| compound | space group | case | functional | remark | result |
|---|---|---|---|---|---|
| am-InGaZnO₄ | - | O atom (bonded to 4 In; 3.58 Å from the defect) at interstitial H (charge -1; as a hydroxyl; nearest metals Ga at 2.3 Å, In at 2.4 Å, Ga at 2.4 Å, Ga at 2.6 Å and In at 3.0 Å) | LAK on r²SCAN geometries | such values missed their lab check; a learned potential made the glass; metals trap two of the electrons, and in HSE06 such forms are almost never as stable as charge +1; includes a lasting rearrangement of the glass | ¹⁷O quadrupole coupling constant (C_Q) -1.89 MHz |
| isolated Sr⁰–Y⁰ atom pair | - | spin treatment: unrestricted, state: lowest found | scalar-relativistic r²SCAN | spin-contaminated, so the true ground state's may differ | N↑ − N↓ at 2.6 Å separation 3; N↑ − N↓ at 2.8 Å separation 1; N↑ − N↓ at 3 Å separation 1 |
| amorphous Al₂O₃ surface with an F coverage of 7.2 nm⁻² | - | reaction AlI* + 2 F* → Al vacancy + AlF2I(g) at a top Al atom (originally bonded to 2 O and 2 F), 1.11 nm² slab cell | RPBE//r²SCAN+rVV10 | not checked against measurements; one patch of a glass that a learned potential made; the surface is metastable, as it has a lower form | etch product desorption energy 1.57 eV |
| dissociation of adsorbed cyclo[C(CCH)CHCH(O)CHCH] into cyclo[C(CC)CHCH(O)CHCH]* and H* on Ru(101̄1) | - | - | RPBE//rev-vdW-DF2 | not checked against measurements | ΔE_rxn (species adsorbed separately) -0.01 eV |
| gas-phase dissociative ionization e⁻ + SiH2(NEt2) → SiH2 + NEt2⁺ (rearranged) + 2 e⁻ | - | - | B2GP-PLYP-D3(BJ)//ωB97X-D3(BJ) | not checked against measurements | thermodynamic energy threshold E_thr at 0 K 8.08 eV |
| diamond cubic elemental silicon | Fd3̄m, #227 | Co–Al defect pair (Coᵢ–Al_Si), charge 0, spin 1, about C3v symmetry, nucleus: Si with 4 Si at 2.34 to 2.39 Å and 1 Co at 2.47 Å, 2.47 Å from the atom with the most spin, mean of 3 alike | DFT-HSE06 | - | integrated spin magnetization in the atom's Voronoi volume 0.019 electrons; s-orbital spin population in the atom's PAW sphere 0.001 electrons; p-projected spin magnetization within the atom's PAW sphere 0.014 electrons; d-orbital spin population in the atom's PAW sphere -0.003 electrons |
| rutile TiO2 with 1 Sr for Ti and 2 F for O in 16 formula units | - | lowest arrangement found, stress-free, space group P1, the ideal rutile cell's axes a ≤ b | PBEsol on r²SCAN+rVV10 geometries | not checked against measurements; the rutile cell can't hold a distortion that may lower it | a-axis Born effective charge averaged over the O atoms -2.88 e; site-averaged b-axis Born effective charge of oxygen -2.84 e; ⟨Z*cc⟩ of O -3.45 e; a-axis Born effective charge averaged over the F atoms -1.61 e; site-averaged b-axis Born effective charge of fluorine -1.65 e; ⟨Z*cc⟩ of F -2.00 e |
| amorphous indium gallium oxide with an atomic In:Ga ratio of 1:1 | - | O atom (of those within 4 Å) whose 1s level changes most at an O vacancy holding two H (charge 0) | HSE06 ΔSCF on r²SCAN geometries | not checked against measurements; a learned potential made the glass; some sites include a lasting rearrangement of the glass | ΔEB(O 1s) relative to the O average in the defect-free film (mean of 4 sites) 0.02 eV; shift in O 1s core-electron binding energy (ΔCEBE) from the O average of the film without defects, minimum of 4 sites -0.36 eV; shift in O 1s core-electron binding energy (ΔCEBE) from the O average of the film without defects, maximum of 4 sites 0.39 eV; dispersion (1 s.d.) of oxygen 1s core-level shifts among 4 sites 0.43 eV |
| a-Al₂O₃-coated a-In₃GaZn₂O₈ | - | Al atom (bonded to 4 O at 1.77 to 2.04 Å and 1 N at 2.00 Å; bonded to the added N; 0.3 Å into the amorphous In3GaZn2O8 from the interface) at an O vacancy with added NH (charge 0; 1.1 Å into the amorphous In3GaZn2O8 from the interface) in a stack | DFT-HSE06 | one small model of the interface | IAO-derived net atomic charge q(Al) in the ground state 1.23 e |
| hexagonal lanthanum sesquioxide | P3̄m1, #164 | oxygen–lanthanum divacancy (V_O–V_La), charge -2, spin 1/2, on the O site with 4 La at a mean 2.39 Å, about Cs symmetry, nucleus: O with 4 La at 2.34 to 2.42 Å, 2.34 Å from the atom with the most spin, mean of 2 alike | r²SCAN on HSE06 geometries | in a test radical the isotropic part was over 25% off the all-electron value | Fermi contact hyperfine coupling a_iso of ¹⁷O -3.96 MHz; anisotropic ¹⁷O hyperfine coupling constant b (A∥ = a + 2b) -1.61 MHz |
| monoanion [WO₂(C₂H₄NO₂)(OH)₂]⁻ in water solution | - | distorted octahedral, singlet, ligand bound by 1 amine N and 1 carboxyl O; ligand, in any protonation state: glycinate | ωB97M-V/SMD//B3LYP-D4 with no outer waters | - | E(HOMO) -10.035 eV; energy of the lowest unoccupied molecular orbital (which may be diffuse) 0.864 eV; gas-to-solution transfer energy (continuum solvent model) -307.8 kJ/mol; μ (center-of-mass origin) 8.59 D |
| L10 PtZn | - | (101) single crystal, in-plane transport perpendicular to [010], fully diffuse surface scattering (p = 0) | r²SCAN + a Boltzmann size-effect model | not checked against measurements; its bulk resistivity comes from a calculation that missed its lab check | 295 K resistivity of a square nanowire, 5 nm × 5 nm cross-section 23.4 uOhm cm; 295 K resistivity of a square nanowire, 10 nm × 10 nm cross-section 13.2 uOhm cm; 295 K resistivity of a square nanowire, 20 nm × 20 nm cross-section 7.96 uOhm cm |
| SiO2 on 4H-SiC(11-20) | - | C vacancy (charge 0; 3.8 Å into the 4H-SiC from the interface; nearest its centre are Si at 1.8 Å, Si at 1.8 Å and Si at 1.8 Å) in a stack | PBEsol on HSE06 geometries | atoms' shifts narrowly missed their lab check; one small model of the interface | defect-induced ΔEB(C 1s) (initial state, one atom 3.1 Å from the defect center, lower of 2 distinct values there) -0.11 eV; average initial-state C 1s BE shift due to the defect for the 4 atoms in the higher-valued of 2 groups 3.1 Å from its center -0.04 eV; defect-induced ΔEB(C 1s) (initial state, one atom 3.2 Å from the defect center, lower of 2 distinct values there) -0.19 eV; defect-induced chemical shift of the carbon 1s binding energy (initial state, one atom, higher-valued of 2 environments at 3.2 Å from the defect centre) -0.10 eV; initial-state contribution to the defect-induced Si 2p binding-energy shift of an atom 3.5 Å from the defect's center 0.01 eV |
| the reaction Ni(CO)2* → Ni(CO)* + CO* on Al/Ni-terminated NiAl(110) | - | - | RPBE//rev-vdW-DF2 | - | intrinsic activation energy of the surface step, from the adsorbed reactant 0.47 eV |
| amorphous organosilicate dielectric (SiCOH) averaging 0.67 methyl groups per silicon atom (simulated as Si₂₇C₁₈O₄₅H₅₄) | - | one CO2 molecule, at the minimum-energy site of one simulation cell, centre 2.6 Å from the closest atom of the guest-free glass, closest contact O···H = 2.51 Å | PBE0-D3(BJ) on r²SCAN+rVV10 geometries | not checked against measurements; the glass is a bond-switching model | dissolution energy (referenced to the free gas, negative if favorable) -0.26 eV |
| a free-standing (110) film of 8 cation layers cut from polar orthorhombic (Pca21) Hf0.5Zr0.5O2 | - | polar axis c, Hf and Zr in alternate planes, with 1 HF taken up on each face per 37 Å² cell | PBEsol on r²SCAN+rVV10 geometries | not checked against measurements; sensitive to the arrangement of H | magnitude of the vacuum potential step across the slab 0.00 eV |